Calculated properties

SrLa$_2$In$_6$ intermetallic (P6/mmm); DFT (r2SCAN); enthalpy of formation: -0.61 eV atom⁻¹
La6RuAu2 (P21/c); DFT (r2SCAN); enthalpy of formation: -0.51 eV atom⁻¹
Ca$_3$Al$_5$ intermetallic (Cmcm); DFT (r2SCAN); enthalpy of formation: -0.32 eV atom⁻¹
CaBi$_6$O$_4$(AsO$_4$)$_4$ (P$\bar{1}$); DFT (r2SCAN); enthalpy of formation: -1.58 eV atom⁻¹
Rh$_3$Ir$_2$Pt intermetallic (P4/mmm); DFT (r2SCAN); enthalpy of formation: -0.04 eV atom⁻¹
LaRh2PdB (P4/mmm); DFT (r2SCAN); enthalpy of formation: -0.75 eV atom⁻¹
yttrium hafnium copper germanide (Y$_2$HfCu$_4$Ge$_4$) (Immm); DFT (r2SCAN); enthalpy of formation: -0.59 eV atom⁻¹
praseodymium bismuth oxide (Pr$_3$BiO$_6$) (R$\bar{3}$); DFT (r2SCAN); enthalpy of formation: -2.96 eV atom⁻¹
cesium sodium neptunium telluride (Cs$_2$Na$_2$NpTe$_4$) (C2/m); r2SCAN+rVV10; enthalpy of formation: -1.21 eV atom⁻¹
lanthanum silver selenide (LaAg$_8$Se$_6$) (R$\bar{3}$); DFT (r2SCAN); enthalpy of formation: -0.43 eV atom⁻¹
LaSc3Ga4 (Pmma); DFT (r2SCAN); enthalpy of formation: -0.58 eV atom⁻¹
RbAsSe3 (P21); r2SCAN+rVV10; enthalpy of formation: -0.59 eV atom⁻¹